Crystal	Space group	Case	Theory	Remark	Mg 2p core-level binding energy shift relative to substitutional Mg on the Hf site in charge state -2 [eV]
monoclinic HfO2	P21/c	F on O's site next to Mg on Hf's site, charge -1, on the O site with 3 Hf at 2.04 to 2.14 Å, atom: Mg with 6 O at 2.01 to 2.48 Å and 1 F at 2.19 Å, part of the defect	HSE06 ΔSCF on r²SCAN geometries	such values missed their lab check, which had only other elements; the frozen core may make Mg's shifts 10 to 20% too large	0.50